DFT results

HfSn$_{2}$GeO$_{8}$ (No. 35)
functional: revTPSS
remark: doubtful: it includes the strain energy of another functional's geometry
ΔE$_{f}$: -2.2 eV per atom

MgZn$_{2}$O$_{3}$ (No. 156)
functional: DFT (r2SCAN)
lattice thermal conductivity (κ$_{xx}$ + κ$_{yy}$ + κ$_{zz}$)/3 at 300 K: 36.65 W/mK
κ$_{lat}$ ⊥ c at 300 K: 40.49 W/mK
c-axis lattice thermal conductivity at 300 K: 28.99 W/mK
average κ$_{L}$ at 300 K (isotopically pure): 39.62 W/mK

Ir5LiAl4 (P4/mmm)
functional: DFT (LDA)
calculated band-gap energy: 0.0 eV

Sr$_{3}$SeTe$_{2}$ (No. 164)
functional: PET-MAD-S 1.6 (machine-learned potential)
average volume per atom: 35 Å³/atom

ordered Ba$_{0.2}$Ca$_{0.8}$Te (No. 12), -1.5% (001) biaxial strain
functional: DFT (PBEsol)
static dielectric constant: 13

Cu$_{2}$IrZn (No. 123)
functional: optB88-vdW
N(E) within ~0.2 eV of E$_{F}$: 0.485 states/eV per atom
average electron speed at the Fermi level: 5.049 10⁵ m/s

HgAs$_{4}$Sb$_{4}$S (No. 160)
functional: DFT (PBEsol)
remark: without LO-TO splitting
highest-frequency Γ mode without LO–TO splitting: 227 cm⁻¹

Pt3CuAl2 (P3m1), +3.6% biaxial strain in the (0001) plane, other dimensions held
functional: r²SCAN+D3(BJ)-ATM
N(E) within ~0.2 eV of E$_{F}$: 0.476 states/eV per atom
E$_{strain}$: 40.84 meV atom⁻¹
⟨σ$_{∥}$⟩ (tension positive): 11.23 GPa

LaInS$_{2}$ (No. 166)
functional: optB88-vdW
lowest optical phonon frequency at Γ (imaginary shown as negative): 50.59 cm⁻¹

Ca$_{2}$ScNbO$_{6}$ (No. 225)
functional: BEEF-vdW
remark: without LO-TO splitting
highest-frequency Γ mode without LO–TO splitting: 857 cm⁻¹

Na4AlInI6 (C2/m)
functional: OFR2
remark: doubtful
average electron effective mass: 0.32 m₀

CoAu$_{5}$ (No. 65)
functional: PET-OMat-S (machine-learned potential)
remark: not the ground state; doubtful: it relaxed to a cell whose proportions differ from the given one's by over 8%
bulk modulus: 133 GPa

Bi$_{6}$WO$_{12}$ (No. 148)
functional: DFT (PBEsol)
elastic modulus C$_{13}$: 56.18 GPa
elastic modulus C$_{33}$: 209.8 GPa
elastic modulus C$_{44}$: 29.53 GPa
ν (Hill average): 0.340
longitudinal wave velocity of the polycrystalline aggregate: 3.757 km s⁻¹
polycrystalline transverse sound velocity: 1.850 km s⁻¹

RbYS2 (P63/mmc), +0.75% biaxial strain in the (10-10) plane
functional: hybrid DFT (HSE06)
lowest optical phonon frequency at Γ (imaginary shown as negative): 43.61 cm⁻¹

NaVOCl$_{4}$ (No. 5)
functional: DD-r²SCANH+SOC
calculated band-gap energy: 3.2 eV

ZnNbPt$_{2}$ (No. 123), lattice fixed to that of MgNbPt$_{2}$
functional: DFT (r2SCAN)
remark: doubtful
average electron speed at the Fermi level: 6.180 10⁵ m/s

BaTa2F6 (P-31m)
functional: HISS+SOC
average volume per atom: 15 Å³/atom

WNbCSn (No. 187)
functional: hybrid DFT (HSE06)
N(E) within ~0.2 eV of E$_{F}$: 0.515 states/eV per atom

HfSn$_{2}$Te$_{6}$ (No. 164)
functional: vdW-DF3-opt2
remark: without LO-TO splitting
highest-frequency Γ mode without LO–TO splitting: 168 cm⁻¹

SrNiTeO$_{6}$ (No. 149)
functional: DFT (LDA)
ΔE$_{f}$: -1.8 eV per atom

RbCaH$_{2}$F (No. 123)
functional: PET-MAD-S 1.6+D3(BJ) (machine-learned potential)
elastic modulus C$_{44}$: 21.66 GPa
ν (Hill average): 0.182
longitudinal wave velocity of the polycrystalline aggregate: 4.969 km s⁻¹
polycrystalline transverse sound velocity: 3.097 km s⁻¹
elastic Debye temperature θ$_{D}$: 389.9 K

paramontroseite VO$_{2}$ (No. 62)
functional: optB86b-vdW+SOC
N(E) within ~0.4 eV of E$_{F}$: 0.531 states/eV per atom
maximum local spin moment: 1.022 μ_B
largest absolute orbital contribution to an atom's magnetic moment: 0.025 μ_B

CuAgMnSnSe$_{4}$ (No. 82), lattice fixed to that of CuAgHgSnSe$_{4}$
functional: DFT (r2SCAN)
net spin moment: 0.6 μ_B/atom

ordered Cd$_{0.2}$Hg$_{0.8}$Se$_{0.2}$Te$_{0.8}$ (No. 160)
functional: SevenNet-l3i5 (machine-learned potential)
isotropic shear modulus μ (Hill approximation): 11.91 GPa
polycrystalline Young's modulus (Hill): 32.03 GPa
elastic modulus C$_{11}$: 55.16 GPa
elastic modulus C$_{12}$: 26.56 GPa
elastic modulus C$_{13}$: 22.12 GPa
elastic modulus C$_{33}$: 57.00 GPa

CsLuSe$_{2}$ (No. 194), lattice fixed to that of CsLuS$_{2}$
functional: r²SCAN+D3(BJ)-ATM
remark: without LO-TO splitting
highest-frequency Γ mode without LO–TO splitting: 221 cm⁻¹

Ca$_{2}$MgAsSb (No. 36), external pressure of 6 GPa
functional: DFT (r2SCAN)
lowest optical phonon frequency at Γ (imaginary shown as negative): 64.16 cm⁻¹

ScRu$_{3}$B$_{2}$ (No. 191)
functional: DFT (PBEsol)
elastic modulus C$_{33}$: 466.7 GPa
elastic modulus C$_{44}$: 136.4 GPa
Drude plasma energy ħω_p averaged over directions: 4.599 eV
basal-plane Drude plasma energy ħω_p: 3.908 eV
unscreened plasma frequency along c: 5.737 eV
orientationally averaged ρλ figure of merit: 10.95 10⁻¹⁶ Ω m²

MgGa$_{2}$Ge$_{2}$ (No. 139)
functional: mBEEF
N(E) within ~0.2 eV of E$_{F}$: 0.350 states/eV per atom

BeHgZn2Te4 (P-4m2)
functional: DFT (r2SCAN)
average electron effective mass: 0.11 m₀

ordered Cs$_{0.75}$K$_{0.25}$I (No. 65)
functional: DFT (LDA)
remark: doubtful
hole effective mass (harmonic mean over directions): 0.845 m₀

IrCo2AlGa2 (I4mm)
functional: hybrid DFT (HSE06)
remark: doubtful
ΔE$_{f}$: -0.5 eV per atom

MoNi$_{3}$Zn$_{2}$ (No. 123)
functional: PET-OMat-S (machine-learned potential)
isotropic shear modulus μ (Hill approximation): 73.98 GPa
polycrystalline Young's modulus (Hill): 193.9 GPa
elastic modulus C$_{11}$: 287.1 GPa
elastic modulus C$_{12}$: 93.17 GPa
elastic modulus C$_{13}$: 144.2 GPa
elastic modulus C$_{33}$: 202.8 GPa